[r2SCAN meta-GGA] Y3Cu2Ga3 (Cmcm): colour CIELAB (L*) = 75, colour CIELAB (a*) = 1, colour CIELAB (b*) = 10, colour CIELAB (C*) = 10
[r2SCAN meta-GGA] MgNi6Ga5 (Cmmm): colour CIELAB (L*) = 71, colour CIELAB (a*) = -3, colour CIELAB (b*) = 3, colour CIELAB (C*) = 4
[r2SCAN+rVV10] La5AlS4 (I4/m): colour CIELAB (L*) = 66, colour CIELAB (a*) = 2, colour CIELAB (b*) = 8, colour CIELAB (C*) = 9
[r2SCAN meta-GGA] Ca4Pt2AgAu (R-3m): colour CIELAB (L*) = 81, colour CIELAB (a*) = 1, colour CIELAB (b*) = 8, colour CIELAB (C*) = 8
[r2SCAN meta-GGA] ZrAl2Ge2 (Cmcm): colour CIELAB (L*) = 82, colour CIELAB (a*) = 0.00, colour CIELAB (b*) = -2, colour CIELAB (C*) = 2
[r2SCAN meta-GGA] Y5Sc (P-62m): colour CIELAB (L*) = 78, colour CIELAB (a*) = 1, colour CIELAB (b*) = -1, colour CIELAB (C*) = 2
[r2SCAN meta-GGA] Chevrel phase CdMo6S8: colour CIELAB (L*) = 71, colour CIELAB (a*) = 6, colour CIELAB (b*) = -3, colour CIELAB (C*) = 6
[r2SCAN meta-GGA] Y2Ru5Ga9 (I4/mmm): colour CIELAB (L*) = 76, colour CIELAB (a*) = 0.00, colour CIELAB (b*) = 5, colour CIELAB (C*) = 5
[r2SCAN meta-GGA] ZrRhPdAl (I-4m2): colour CIELAB (L*) = 77, colour CIELAB (a*) = -2, colour CIELAB (b*) = 5, colour CIELAB (C*) = 5
[r2SCAN+rVV10] SrSnSb (Cmcm): colour CIELAB (L*) = 68, colour CIELAB (a*) = -3, colour CIELAB (b*) = -9, colour CIELAB (C*) = 10
[r2SCAN meta-GGA] BaCa2Ag2 (Cmc21): colour CIELAB (L*) = 83, colour CIELAB (a*) = 7, colour CIELAB (b*) = 9, colour CIELAB (C*) = 11
[r2SCAN meta-GGA] Heusler Fe2MnGe: colour CIELAB (L*) = 79, colour CIELAB (a*) = 0.00, colour CIELAB (b*) = 3, colour CIELAB (C*) = 3
[r2SCAN+rVV10] GaSn2Sb (I-42d): colour CIELAB (L*) = 73, colour CIELAB (a*) = -1, colour CIELAB (b*) = -3, colour CIELAB (C*) = 3
[r2SCAN meta-GGA] Ca2Ni4ZnP3 (P-4m2): colour CIELAB (L*) = 78, colour CIELAB (a*) = -2, colour CIELAB (b*) = 11, colour CIELAB (C*) = 11
[r2SCAN meta-GGA] CaPd6Sn (P-6m2): colour CIELAB (L*) = 81, colour CIELAB (a*) = -1, colour CIELAB (b*) = 8, colour CIELAB (C*) = 8
[r2SCAN meta-GGA] TiCuGe (Pnma): colour CIELAB (L*) = 75, colour CIELAB (a*) = 2, colour CIELAB (b*) = 1, colour CIELAB (C*) = 2
[r2SCAN meta-GGA] Zr2PdGa3 (Cm): colour CIELAB (L*) = 74, colour CIELAB (a*) = 1, colour CIELAB (b*) = 0.00, colour CIELAB (C*) = 1
[r2SCAN meta-GGA] L12 Zr3Al: colour CIELAB (L*) = 80, colour CIELAB (a*) = -4, colour CIELAB (b*) = -1, colour CIELAB (C*) = 4
[r2SCAN meta-GGA] VCr2B6 (P6/mmm): colour CIELAB (L*) = 80, colour CIELAB (a*) = -1, colour CIELAB (b*) = 10, colour CIELAB (C*) = 10
[r2SCAN meta-GGA] LaRhGeSi2 (I4mm): colour CIELAB (L*) = 77, colour CIELAB (a*) = 3, colour CIELAB (b*) = 1, colour CIELAB (C*) = 3
[r2SCAN meta-GGA] Ba3Ag9Ga2 (Immm): colour CIELAB (L*) = 84, colour CIELAB (a*) = 1, colour CIELAB (b*) = 0.00, colour CIELAB (C*) = 1
[r2SCAN meta-GGA] ScAu (P21/m): colour CIELAB (L*) = 78, colour CIELAB (a*) = 1, colour CIELAB (b*) = 16, colour CIELAB (C*) = 16
[r2SCAN meta-GGA] Hf3Rh4Cu (Pmmm): colour CIELAB (L*) = 76, colour CIELAB (a*) = -2, colour CIELAB (b*) = 2, colour CIELAB (C*) = 3
[r2SCAN meta-GGA] CaPdPb (Pnma): colour CIELAB (L*) = 75, colour CIELAB (a*) = 0.00, colour CIELAB (b*) = -3, colour CIELAB (C*) = 3